Calculated properties

## COOH adsorbed on Ir(111) precovered with 3.9 CO per nm², 1.03 nm² cell
rev-vdW-DF2 results
nearest surface Ir distance from adsorbate O: 2.16 Å
nearest surface Ir distance from adsorbate C: 1.99 Å
length of the longest O-C bond within the adsorbed species: 1.33 Å
oxygen–hydrogen bond length in the adsorbate: 0.98 Å

## the gas-phase abstraction Rh(Me-amd)(CO)2 + Cl → Rh(CH3NC(CH2)NCH3)(CO)2 + HCl, Me-amd: N,N'-dimethylacetamidinate
PBE0-D3(BJ)//ωB97X-D3(BJ) results
remark: the same calculation in ωB97M-V missed its lab check on activation energies; the saddle lies below the separated products
Δ‡H at 298 K (doublet PES, referenced to separated reactants): -47.0 kJ/mol

## 6-atom Ru cluster on the β-Si3N4(10-10) surface with NH2 and NH groups at 4.5 and 4.5 per nm², respectively, unreacted with the surface
r²SCAN+rVV10 results
remark: this method missed its lab check; the flat form isn't level
energy change on going from the flat-lying to the heaped or upright form: -3.11 eV

## Al(CH3CH(CH2)CH3)(Me-amd) adsorbed on Al-terminated NiAl(100), Me-amd: N,N'-dimethylacetamidinate
RPBE//rev-vdW-DF2 results
remark: the same calculation in rev-vdW-DF2 missed its lab check
formation energy ΔE_f with respect to solid aluminum and gaseous CH4, NH3 and H2: 6.37 eV

## O_i near the a-Al2O3/1L-MoS2 interface, depth 2.1 Å in a-Al2O3 from interface 1, q = +2: 1 Al and 1 O neighbours, q = -2: 2 Al and 1 H neighbours
HISS results
remark: one site in one model; the defect moves or rebonds away from this site; its depth differs with its charge; the same calculation in HSE06 missed its lab check
effective correlation energy U (negative for negative-U behavior), charge state 0: 2.00 eV

## diamond cubic Si (Fd-3m), Ga on Si's site next to interstitial Mn, charge +1, spin 5/2, about C3v symmetry, nucleus: Si with 4 Si at 2.36 to 2.42 Å and 1 Mn at 2.82 Å, 2.82 Å from the atom with the most spin, mean of 3 alike
r²SCAN on HSE06 geometries results
remark: the isotropic part lacks core polarization
²⁹Si isotropic hyperfine coupling constant: -4.89 MHz
²⁹Si anisotropic HFCC A_aniso (A∥ = A_iso + 2A_aniso): -1.00 MHz

## wurtzite CdSe (P63mc) with In on 2.78% of the Cd sites (4.9×10²⁰ cm⁻³), periodic array of neutral dopants, at the undoped r2SCAN+rVV10 lattice
r²SCAN results
remark: not checked against measurements
average relative change in lattice parameter for an unconstrained cell: 0.174 %
(c − c₀)/c₀ expected on cell optimisation: 0.255 %
strain normal to the c axis if the cell were allowed to relax: 0.134 %
(Δa/a)/N_dopant: 3.57 Å^3
computed ΔE_g from dopant-induced strain only: -0.015 eV

## niobium carbide (No. 225), (110)[1-10] shear loading, all other σ_ij = 0
r²SCAN results
remark: this method missed its lab check; in r2SCAN an instability sets in before the peak
ideal shear strength (first maximum of the true stress): 36.0 GPa
ideal-strength-to-shear-modulus ratio: 0.131

## In-Ga-Zn oxide (amorphous, 2:1:1 metal atomic ratio), Zn atom (bonded to 4 O; 3.72 Å from the defect) at an O vacancy holding one H (charge -1; as H on metal; the missing O was bonded to 1 Ga and 2 Zn; nearest metals Zn at 1.6 Å, Ga at 1.6 Å, Zn at 2.6 Å, Zn at 2.7 Å and Zn at 3.4 Å)
r²SCAN results
remark: such values missed their lab check; a learned potential made the glass; it may ionize in a larger cell; metals trap two of the electrons, and in HSE06 such forms are almost never as stable as charge +1
C_Q(⁶⁷Zn): 17.6 MHz
electric-field-gradient (EFG) asymmetry η: 0.55

## NH2 adsorbed on amorphous Ta2O5 with 4.7 OH per nm², coverage 0.79 per nm², reacted: NH4 (with H2 from the surface, unbound)
RPBE-D3//r²SCAN+rVV10 results
remark: not checked against measurements; one small patch, and a learned potential made the glass; the surface is metastable, as it has a lower form; other products may be lower
reactive adsorption energy from the gas (negative if exothermic): -1.08 eV

## amorphous In-Ga mixed oxide with a molar In-to-Ga ratio of 1:2, O atom (bonded to 3 In and 1 Ga; 3.10 Å from the defect) at an O vacancy (charge 0; the missing O was bonded to 2 In and 2 Ga; nearest metals In at 1.8 Å, Ga at 2.1 Å, Ga at 2.1 Å, In at 2.6 Å and Ga at 3.3 Å)
LAK on r²SCAN geometries results
remark: such values missed their lab check; a learned potential made the glass
¹⁷O C_Q: -2.92 MHz

## hydroxylated MgO(111), with 13.1 bridging OH per nm², Si atom (bonded to 2 H and 2 Cl, and to O of the surface) of intact adsorbed SiH2Cl2, coverage 1.09 per nm²
r²SCAN ΔSCF on r²SCAN+rVV10 geometries results
remark: its lab check passed, but had no case like this; at best metastable, as a reacted form is lower; a bond of the surface opens
Si 2p3/2 binding energy (referenced to the vacuum level of the adsorbate-free surface, calibrated to one measured line): 104.91 eV